First-principles data

r2SCAN predicts that an H atom (no metal; nearest O at 2.28 and 2.31 Å) with the most spin in its sphere at interstitial H (charge 0; as unbonded H; nearest metals Ga at 2.4 Å, Ga at 2.4 Å, Ga at 2.5 Å, Ga at 2.7 Å and Ga at 3.0 Å) in Ga2O3 with an amorphous structure (remark: a learned potential made the glass; this form is never the stable one in HSE06) has a local s spin magnetization inside the PAW sphere of 0.342 electrons.
ωB97M-V/SMD//B3LYP-D4 with no outer waters gives the aqueous conversion of [TaO(C2H4NO2)2(OH)(H2O)] (distorted pentagonal bipyramidal, singlet, ligand bound by 2 amine N and 2 carboxyl O) to [TaO(C2H4NO2)2(OH)] (octahedral, singlet, ligand bound by 2 amine N and 2 carboxyl O) (balanced by liquid water; ligand, in any protonation state: glycinate) (remark: not checked against measurements) a change in standard Gibbs free energy at 25 °C of 13.4 kJ/mol.
r2SCAN+rVV10 predicts that the reaction Hf(NEtMe)4 → C12H31HfN4* + H* (by C-H scission; Hf(NEtMe)4 = tetrakis(ethylmethylamido)hafnium) at a full inhibitor layer of 3-hexyne (bound by hexyne → C6H9* + ½ H2; 3.2 per nm²), less one molecule per cell, on bare (0001) face of ruthenium (supercell area of 1.57 nm²) (remark: not checked against measurements; an unconfirmed saddle) has an energy of the transition state with respect to the separated reactants of 0.23 eV, an energy barrier with respect to the adsorbed state of 0.99 eV and a transition-state energy difference between the inhibited and uninhibited surfaces (inhibited − uninhibited, each at its best site) of 3.69 eV.
r2SCAN+rVV10 predicts that the reaction Si-H* + RuCp2 → Si-Ru(C5H5)* + CpH (RuCp2 = bis(cyclopentadienyl)ruthenium) on Si(100) (2×1) reconstructed surface with every dimer atom capped by one H (supercell area of 1.18 nm²) (remark: this method missed its lab check on barriers) has an energy barrier with respect to the adsorbed state of 1.82 eV and an energy of the transition state with respect to the separated reactants of 1.26 eV.